First-principles data

Compound; Case; Functional; Remark; Result
organosilicate glass (SiCOH) with CH2 as a quarter of its bridges (modelled as Si32C16O48H32); reaction Si-O + HF → Si-F + H-O of one molecule with one Si-O bond, at one 1.63 Å bond picked as typical, with the attacked Si bonded to 4 O, and the leaving O to 2 Si at an angle of 144° to the bond; transition-state theory on r2SCAN+rVV10; "not checked against measurements; the glass is a bond-switching model; the highest of 2 saddles; rough, as the saddle's unstable mode wasn't resolved; no tunnelling or back reaction"; lg A at 900 °C (prefactor A in s⁻¹, incl. ZPVE contribution) 11.3
amorphous silicon nitride with 20 at.% incorporated H (SiN:H, simulated as Si44N62H26); reaction Si-H + HBr → Si-Br + H2 of one molecule with one Si-H bond, for a single 1.48 Å bond chosen for its low-energy transition state, bond lengths at the attacked atom Si–H 1.48 Å and Si–N 1.72, 1.73 and 1.75 Å, departing H bound to 1 Si; transition-state theory on r2SCAN+rVV10; "not checked against measurements; the glass is a bond-switching model; no tunnelling or back reaction"; "lg A at 25 °C (prefactor A in s⁻¹, incl. ZPVE contribution) 13.4; log10 of the reaction rate constant k in s⁻¹ at 400 °C, starting from the molecular precursor state beside the bond 2.2; log10 of the reaction rate per bond in s⁻¹ at 400 °C, in equilibrium with the gas at 1 bar 0.3; lg A at 400 °C (prefactor A in s⁻¹, incl. ZPVE contribution) 13.4; log10 of the reaction rate constant k in s⁻¹ at 900 °C, starting from the molecular precursor state beside the bond 7.1; log10 of the reaction rate per bond in s⁻¹ at 900 °C, in equilibrium with the gas at 1 bar 3.1"
porous organosilicate glass (SiCOH) with two methyl groups to three Si (modelled as Si27C18O45H54); reaction Si-CH3 + NH3 → Si-NH2 + CH4 of one molecule with one Si-CH3 bond, at one 1.84 Å bond picked for a low transition state, with the attacked Si bonded to 3 O and 1 C, and the leaving C to 3 H and 1 Si at angles of 109°, 112° and 112° to the bond; transition-state theory on r2SCAN+rVV10; "not checked against measurements; the glass is a bond-switching model; no tunnelling or back reaction"; lg A at 900 °C (prefactor A in s⁻¹, incl. ZPVE contribution) 11.0
hydrogenated amorphous silicon carbonitride (SiCN:H) with 39% H (modelled as Si36N22C28H54); reaction Si-CH3 + HBr → Si-Br + CH4 of one molecule with one Si-CH3 bond, at one 1.88 Å bond picked for a low transition state, with the attacked Si bonded to 1 N and 3 C, and the leaving C to 3 H and 1 Si at angles of 106°, 112° and 116° to the bond; transition-state theory on r2SCAN+rVV10; "not checked against measurements; the glass is a bond-switching model; no tunnelling or back reaction"; "lg A at 25 °C (prefactor A in s⁻¹, incl. ZPVE contribution) 13.1; log10 of the reaction rate constant k in s⁻¹ at 400 °C, starting from the molecular precursor state beside the bond 8.6; log10 of the reaction rate per bond in s⁻¹ at 400 °C, in equilibrium with the gas at 1 bar 0.6; lg A at 400 °C (prefactor A in s⁻¹, incl. ZPVE contribution) 12.6; log10 of the reaction rate constant k in s⁻¹ at 900 °C, starting from the molecular precursor state beside the bond 10.1; log10 of the reaction rate per bond in s⁻¹ at 900 °C, in equilibrium with the gas at 1 bar 2.8"
BPSG dielectric containing three boron and two phosphorus atoms per 14 silicon atoms (represented by Si28B6P4O75); reaction Si-O + HF → Si-F + H-O of one molecule with one Si-O bond, single typical site: bond length 1.61 Å, Si under attack with 4 O neighbors, departing O with 2 Si neighbors and a bond angle of 137°; transition-state theory on r2SCAN+rVV10; "not checked against measurements; the glass is a bond-switching model; the highest of 2 saddles; rough, as the saddle's unstable mode wasn't resolved; no tunnelling or back reaction"; lg A at 900 °C (prefactor A in s⁻¹, incl. ZPVE contribution) 11.8
organosilicate glass (SiCOH) with one methyl group to each Si (modelled as Si22C22O33H66); reaction Si-O + HCl → Si-Cl + H-O of one molecule with one Si-O bond, at one 1.64 Å bond picked for a low transition state, with the attacked Si bonded to O at 1.62, O at 1.64, O at 1.65 and C at 1.84 Å, and the leaving O to 2 Si at an angle of 127° to the bond; transition-state theory on r2SCAN+rVV10; "not checked against measurements; the glass is a bond-switching model; rough, as the saddle's unstable mode wasn't resolved; no tunnelling or back reaction"; lg A at 900 °C (prefactor A in s⁻¹, incl. ZPVE contribution) 11.5
amorphous SiO2; reaction Si-O + H2 → Si-H + H-O of one molecule with one Si-O bond, at one 1.62 Å bond picked as typical, with the attacked Si bonded to 4 O, and the leaving O to 2 Si at an angle of 139° to the bond; transition-state theory on r2SCAN+rVV10; "not checked against measurements; a learned potential made the glass; the highest of 2 saddles; no tunnelling or back reaction"; lg A at 900 °C (prefactor A in s⁻¹, incl. ZPVE contribution) 11.0
amorphous fluorinated silicon oxide (SiOF) with 7 at.% fluorine (simulation cell Si36F8O68); reaction Si-O + H2 → Si-H + H-O of one molecule with one Si-O bond, one Si–O–Si linkage of 122° picked for low TS energy, reacting bond 1.62 Å, with 1 F and 3 O on the attacked Si and 2 Si on the leaving O; transition-state theory on r2SCAN+rVV10; "not checked against measurements; the glass is a bond-switching model; no tunnelling or back reaction"; "lg A at 25 °C (prefactor A in s⁻¹, incl. ZPVE contribution) 10.2; log10 of the reaction rate constant k in s⁻¹ at 400 °C, starting from the molecular precursor state beside the bond -7.2; log10 of the reaction rate per bond in s⁻¹ at 400 °C, in equilibrium with the gas at 1 bar -10.8; lg A at 400 °C (prefactor A in s⁻¹, incl. ZPVE contribution) 10.1; log10 of the reaction rate constant k in s⁻¹ at 900 °C, starting from the molecular precursor state beside the bond 0.0; log10 of the reaction rate per bond in s⁻¹ at 900 °C, in equilibrium with the gas at 1 bar -3.4"
hydrogenated amorphous silicon carbide (SiC:H) with 42% H (modelled as Si40C44H60); reaction Si-C + H2 → Si-H + H-C of one molecule with one Si-C bond, at one 2.1 Å bond picked for a low product, with the attacked Si bonded to 4 C, and the leaving C to 4 Si at angles of 98°, 109° and 128° to the bond; transition-state theory on r2SCAN+rVV10; "not checked against measurements; the glass is a bond-switching model; other bonds change too; no tunnelling or back reaction"; lg A at 900 °C (prefactor A in s⁻¹, incl. ZPVE contribution) 12.1
amorphous Si42C10O64 cell representing H-free SiOC with 9 at.% C; reaction Si-O + HCl → Si-Cl + H-O of one molecule with one Si-O bond, one representative site, d(Si–O) = 1.67 Å, ∠Si–O–Si = 131°, attacked Si bound to 3 O + 1 C, leaving O to 2 Si; transition-state theory on r2SCAN+rVV10; "not checked against measurements; the glass is a bond-switching model; no tunnelling or back reaction"; "lg A at 25 °C (prefactor A in s⁻¹, incl. ZPVE contribution) 10.9; log10 of the reaction rate constant k in s⁻¹ at 400 °C, starting from the molecular precursor state beside the bond -4.9; log10 of the reaction rate per bond in s⁻¹ at 400 °C, in equilibrium with the gas at 1 bar -7.9; lg A at 400 °C (prefactor A in s⁻¹, incl. ZPVE contribution) 11.1; log10 of the reaction rate constant k in s⁻¹ at 900 °C, starting from the molecular precursor state beside the bond 2.0; log10 of the reaction rate per bond in s⁻¹ at 900 °C, in equilibrium with the gas at 1 bar -2.5"
amorphous SiBCN with 8% H (modelled as Si28B24N54C8H10); reaction Si-C + H2 → Si-H + H-C of one molecule with one Si-C bond, at one 1.82 Å bond picked for a low transition state, with the attacked Si bonded to 3 N and 1 C, and the leaving C to 1 B and 2 Si at angles of 106° and 133° to the bond; transition-state theory on r2SCAN+rVV10; "not checked against measurements; the glass is a bond-switching model; other bonds change too; the attacked bond doesn't fully break; no tunnelling or back reaction"; "lg A at 25 °C (prefactor A in s⁻¹, incl. ZPVE contribution) 11.6; lg A at 400 °C (prefactor A in s⁻¹, incl. ZPVE contribution) 11.0; lg A at 900 °C (prefactor A in s⁻¹, incl. ZPVE contribution) 10.7"
amorphous SiOCN with 11 at.% H (Si40O40N18C10H14 model); reaction Si-C + H2 → Si-H + H-C of one molecule with one Si-C bond, single site chosen for a low-energy product: bond length 1.98 Å, Si under attack with 3 O and 1 C neighbors, departing C with 2 H and 2 Si neighbors and angles to the bond of 101°, 102° and 140°; transition-state theory on r2SCAN+rVV10; "not checked against measurements; the glass is a bond-switching model; other bonds change too; no tunnelling or back reaction"; lg A at 900 °C (prefactor A in s⁻¹, incl. ZPVE contribution) 9.2